Calculated properties

1. Fe8CoZn3O16 (P-4m2): r²SCAN+U average vibrational frequency of the zinc atoms 184 cm⁻¹, average vibrational frequency of the cobalt atoms 211 cm⁻¹, average vibrational frequency of the iron atoms 248 cm⁻¹, average vibrational frequency of the oxygen atoms 444 cm⁻¹
2. Al4P6S18 (C2): r²SCAN+rVV10 average vibrational frequency of the aluminum atoms 260 cm⁻¹, average vibrational frequency of the phosphorus atoms 418 cm⁻¹, average vibrational frequency of the sulfur atoms 258 cm⁻¹
3. CaCu4P2 (P42/mnm): r²SCAN average vibrational frequency of the calcium atoms 209 cm⁻¹, average vibrational frequency of the copper atoms 138 cm⁻¹, average vibrational frequency of the phosphorus atoms 275 cm⁻¹
4. Y2O5C (Cmcm): r²SCAN average vibrational frequency of the yttrium atoms 187 cm⁻¹, average vibrational frequency of the carbon atoms 1021 cm⁻¹, average vibrational frequency of the oxygen atoms 478 cm⁻¹
5. Cr3B7O13Br (F-43c): r²SCAN+U average vibrational frequency of the chromium atoms 224 cm⁻¹, average vibrational frequency of the boron atoms 848 cm⁻¹, average vibrational frequency of the oxygen atoms 614 cm⁻¹, average vibrational frequency of the bromine atoms 95 cm⁻¹
6. SrOHBr (C2/m): r²SCAN average vibrational frequency of the strontium atoms 122 cm⁻¹, average vibrational frequency of the oxygen atoms 353 cm⁻¹, average vibrational frequency of the hydrogen atoms 1565 cm⁻¹, average vibrational frequency of the bromine atoms 85 cm⁻¹
7. Mg3V2O8 (R-3m): r²SCAN average vibrational frequency of the magnesium atoms 309 cm⁻¹, average vibrational frequency of the vanadium atoms 417 cm⁻¹, average vibrational frequency of the oxygen atoms 463 cm⁻¹
8. MoCaO4 (I41/amd): r²SCAN average vibrational frequency of the calcium atoms 203 cm⁻¹, average vibrational frequency of the molybdenum atoms 298 cm⁻¹, average vibrational frequency of the oxygen atoms 424 cm⁻¹
9. BaCaC2O6 (P321): r²SCAN average vibrational frequency of the barium atoms 105 cm⁻¹, average vibrational frequency of the calcium atoms 200 cm⁻¹, average vibrational frequency of the carbon atoms 1007 cm⁻¹, average vibrational frequency of the oxygen atoms 487 cm⁻¹
10. Ba2GeN2 (Cmce): r²SCAN average phonon wavenumber 210 cm⁻¹, first-moment Debye temperature 403 K, width of the largest phonon bandgap 132 cm⁻¹, zero-point energy (ZPE) 39.1 meV per atom, heat capacity per unit mass at constant volume and 298 K 0.295 J g⁻¹ K⁻¹
11. 2H-WSe2: r²SCAN+rVV10 average vibrational frequency of the tungsten atoms 166 cm⁻¹, average vibrational frequency of the selenium atoms 202 cm⁻¹
12. BiSbS3 (Pnma): r²SCAN+rVV10 average vibrational frequency of the bismuth atoms 75 cm⁻¹, average vibrational frequency of the antimony atoms 101 cm⁻¹, average vibrational frequency of the sulfur atoms 212 cm⁻¹
13. WMgO4 (C2/c): r²SCAN+rVV10 average vibrational frequency of the magnesium atoms 304 cm⁻¹, average vibrational frequency of the tungsten atoms 199 cm⁻¹, average vibrational frequency of the oxygen atoms 488 cm⁻¹
14. NbSb2 (C2/m): r²SCAN average vibrational frequency of the niobium atoms 192 cm⁻¹, average vibrational frequency of the antimony atoms 136 cm⁻¹
15. Er2Y5Pd2Te2 (Imm2): r²SCAN average vibrational frequency of the erbium atoms 85 cm⁻¹, average vibrational frequency of the yttrium atoms 119 cm⁻¹, average vibrational frequency of the palladium atoms 93 cm⁻¹, average vibrational frequency of the tellurium atoms 107 cm⁻¹
16. Sn4Pt (Ccce): r²SCAN average vibrational frequency of the platinum atoms 96 cm⁻¹, average vibrational frequency of the tin atoms 104 cm⁻¹
17. AlZr3C (Cmcm): r²SCAN average vibrational frequency of the zirconium atoms 172 cm⁻¹, average vibrational frequency of the aluminum atoms 253 cm⁻¹, average vibrational frequency of the carbon atoms 502 cm⁻¹
18. ZnAg7F12 (R-3): r²SCAN average vibrational frequency of the silver atoms 108 cm⁻¹, average vibrational frequency of the zinc atoms 180 cm⁻¹, average vibrational frequency of the fluorine atoms 217 cm⁻¹
19. stannite-type HgCu2GeS4: r²SCAN average vibrational frequency of the copper atoms 112 cm⁻¹, average vibrational frequency of the mercury atoms 57 cm⁻¹, average vibrational frequency of the germanium atoms 200 cm⁻¹, average vibrational frequency of the sulfur atoms 264 cm⁻¹
20. Mn2Ba2O5 (Imma): r²SCAN+U average vibrational frequency of the barium atoms 111 cm⁻¹, average vibrational frequency of the manganese atoms 251 cm⁻¹, average vibrational frequency of the oxygen atoms 310 cm⁻¹
21. GaInN2 (Pmc21): r²SCAN average vibrational frequency of the indium atoms 165 cm⁻¹, average vibrational frequency of the gallium atoms 230 cm⁻¹, average vibrational frequency of the nitrogen atoms 550 cm⁻¹
22. ZnScGaO4 (R3m): r²SCAN average vibrational frequency of the zinc atoms 187 cm⁻¹, average vibrational frequency of the scandium atoms 262 cm⁻¹, average vibrational frequency of the gallium atoms 251 cm⁻¹, average vibrational frequency of the oxygen atoms 454 cm⁻¹
23. BiLa6O12 (R-3): r²SCAN average phonon wavenumber 252 cm⁻¹, first-moment Debye temperature 483 K, width of the largest phonon bandgap 36 cm⁻¹, zero-point energy (ZPE) 46.8 meV per atom, heat capacity per unit mass at constant volume and 298 K 0.333 J g⁻¹ K⁻¹
24. stannite Cu2ZnSiTe4 (I-42m): r²SCAN+rVV10 average vibrational frequency of the copper atoms 135 cm⁻¹, average vibrational frequency of the zinc atoms 134 cm⁻¹, average vibrational frequency of the silicon atoms 309 cm⁻¹, average vibrational frequency of the tellurium atoms 120 cm⁻¹